Calculated properties

## Co2HfSi (space group Fm-3m)
r²SCAN+rVV10 results
magnetic moment: 0.50 μ_B/atom

## Rb6C36ClF5 (space group Pm)
r²SCAN+rVV10 results
magnetic moment: 0.00 μ_B/atom

## cubic perovskite SrNbO3 (space group Pm-3m)
HSE06 hybrid DFT results
magnetic moment: 0.00 μ_B/atom

## Cs3LiF4 (space group C2/m)
r2SCAN meta-GGA results
magnetic moment: 0.00 μ_B/atom

## BaCaGa4O8 (space group Imm2)
DFT (PBE) results
magnetic moment: 0.00 μ_B/atom

## RbCu2VSe4 (space group Ama2)
DFT (PBE) results
magnetic moment: 0.00 μ_B/atom

## Ca2MnTiN4 (space group R-3m)
r2SCAN meta-GGA results
remark: the magnetic order is undecided
magnetic moment: 0.38 μ_B/atom

## gadolinium sesquisulfide (space group I-42d)
r²SCAN+rVV10 results
magnetic moment: 0.00 μ_B/atom

## Ba5Lu2Hf5O18 (space group P3)
HSE06 hybrid DFT results
magnetic moment: 0.00 μ_B/atom

## Cs2GaIO6 (space group P-3m1)
r²SCAN+rVV10 results
magnetic moment: 0.00 μ_B/atom

## AlPS4 (space group I222)
r²SCAN+rVV10 results
magnetic moment: 0.00 μ_B/atom

## ReO3-type uranium trioxide
r²SCAN+U results
magnetic moment: 0.00 μ_B/atom

## zirconium(IV) nitride (space group P4/mmm)
r2SCAN meta-GGA results
magnetic moment: 0.02 μ_B/atom

## Ta7Ni16Be6 (space group Fm-3m)
r2SCAN meta-GGA results
magnetic moment: 0.00 μ_B/atom

## CuPSe (space group Pnma)
r²SCANh results
magnetic moment: 0.00 μ_B/atom

## magnesium chromate (space group F-43m)
DFT (PBE) results
magnetic moment: 0.00 μ_B/atom

## Li2TlBO4 (space group I-42m)
r2SCAN meta-GGA results
magnetic moment: 0.00 μ_B/atom

## TaNbNi2B2 (space group Pmn21)
DFT (PBE) results
magnetic moment: 0.00 μ_B/atom

## Tl3BiCl6 (space group P21/c)
r²SCAN+rVV10 results
magnetic moment: 0.00 μ_B/atom

## Y2FeO5 (space group C2)
r²SCAN+U results
remark: the magnetic order is undecided
magnetic moment: 0.00 μ_B/atom

## tricalcium uranate (space group R-3)
r2SCAN meta-GGA results
magnetic moment: 0.00 μ_B/atom

## Y2MnFeO6 (space group P21/m)
r²SCAN+U results
magnetic moment: 0.00 μ_B/atom

## TaNiB (space group Cmcm)
r²SCAN+rVV10 results
magnetic moment: 0.00 μ_B/atom

## β-Fe2O(PO4) (space group I41/amd)
r2SCAN meta-GGA results
magnetic moment: 0.00 μ_B/atom

## ScNi4B (space group P6/mmm)
DFT (PBE) results
magnetic moment: 0.00 μ_B/atom

## OsC2O2I3 (space group P1)
r²SCAN+D3 results
magnetic moment: 0.00 μ_B/atom

## TlCdVO4 (space group Cc)
r2SCAN meta-GGA results
magnetic moment: 0.00 μ_B/atom

## Ru2TiSb (space group I4/mmm)
r²SCAN+rVV10 results
remark: the magnetic order is undecided
magnetic moment: 0.24 μ_B/atom

## NaLiV2Cl6 (space group R3)
r²SCAN+U results
magnetic moment: 0.00 μ_B/atom

## TlLaHf2S6 (space group C2/m)
r2SCAN meta-GGA results
magnetic moment: 0.00 μ_B/atom

## Sr2NiCoO5 (space group Ima2)
r²SCAN+U results
remark: the magnetic order is undecided
magnetic moment: 0.11 μ_B/atom

## V2FeSi2 (space group P4/mbm)
r2SCAN meta-GGA results
magnetic moment: 0.00 μ_B/atom